Within PET-OMat-S (machine-learned potential), Pt₂MnTa [Fmmm, No. 69] is found to have an average volume per atom of 15 Å³ per atom. Within HSE06, LuRb₃BrCl₅ [P1, No. 1] is found to have an average volume per atom of 36 Å³ per atom. Hg₂Zn₃CdS₅Se [Cm, No. 8] (biaxially strained by +2.4% in the (001) plane) was studied in HSE06, where its average volume per atom equals 24 Å³ per atom. AlZn₂AgS₃O [Cm, No. 8] was studied in r2SCAN, where its average volume per atom equals 18 Å³ per atom. Within SevenNet-l3i5 (machine-learned potential), YScO3 [P63/mmc] is found to have an average volume per atom of 14 Å³ per atom. Within LAK, Au7Sn [Fm-3m] is found to have an average volume per atom of 20 Å³ per atom. Ge₄Si₃C [Pm, No. 6] was studied in LDA, where its average volume per atom equals 18 Å³ per atom. Within LDA, Pb5HgSe4Te2 [P-6m2] is found to have an average volume per atom of 34 Å³ per atom.